Within PBE0-D3(BJ)//ωB97X-D3(BJ), WH3Br2 + SiH4 → WH4Br + SiH3Br (gas-phase ligand exchange) (remark: not checked against measurements; the saddle lies below the separated products; strong spin-orbit coupling is left out) is found to have an activation enthalpy at 298 K (from separated reactants, doublet path) of 43.9 kJ/mol.
Within DD-PBE0, interstitial O in amorphous In-Ga-Zn-O with an In:Ga:Zn atomic ratio of 2:1:2 (site hosting a peroxide anion at net defect charge 0, cation–O distances 1.88 Å (Ga) and 2.24 Å (In) for one atom, 2.19 and 2.24 Å (both In) for the other, electron chemical potential at the CBM, ½O2 reference state) (remark: a learned potential made the glass; not checked against measurements, and a related check on crystals missed; a single hole may be bound too weakly; one site in one model; includes a lasting rearrangement of the glass; a lower form of another sort isn't counted) is found to have a formation energy (charge -1) of 0.27 eV.